Simulation summary

[PBEsol on r2SCAN geometries] hexagonal MoP in P-6m2, point defect Ir_Mo, element-rich limits at μi = μi(pure element) or where a vacancy formation energy reaches zero, other compounds neglected (remark: not checked against measurements): solution energy of Ir under Mo-rich conditions, relative to bulk Ir = 1.79 eV, solution energy of Ir under P-rich conditions, relative to bulk Ir = 0.27 eV
[LC-ωPBE-D3(BJ)/SMD//B3LYP-D4] H3PO4 attack on a Sn(OH)3-OSn(OH)3 cluster representing SnO2 with Sn–O bond rupture in aqueous medium, no further explicit waters, etchant at 1 mol/L, a path on which the metal first binds the new group (remark: this method missed its lab check; includes the metal's uptake of water; the metal may hold too few waters; forms with a further bridge, which can be much lower, were left out): free energy of intermediate 3 with respect to the isolated reactants at 25 °C (bond not yet cleaved, metal bearing a new group other than water) = -33.8 kJ mol⁻¹, free energy of the product complex with respect to the isolated reactants at 25 °C = -17.4 kJ mol⁻¹